{"formula": "Ba2GaNbO6", "sg": "Fm-3m", "case": "-1.5% biaxial strain in the (111) plane", "xc": "r2SCAN", "remark": "without LO-TO splitting", "highest zone-center phonon [cm-1]": 793}
{"formula": "HfPdCuIn", "sg": "F-43m", "xc": "r2SCAN+D3(BJ)-ATM+SOC", "formation energy [eV/atom]": -0.49}
{"formula": "Cu2Hf", "sg": "I4/mmm, tetragonal", "xc": "r2SCAN", "density [g/cm³]": 11.40, "mean distance to the nearest neighbour [Å]": 2.629, "lattice constant a [Å]": 3.260, "lattice constant c [Å]": 8.374, "mean distance from the Hf site to its 12 nearest neighbours [Å]": 2.824}
{"formula": "LuScIn4S8", "sg": "C2/m", "case": "-1% biaxial strain in the (010) plane", "xc": "r2SCAN+SOC", "volume [Å³/atom]": 23.7}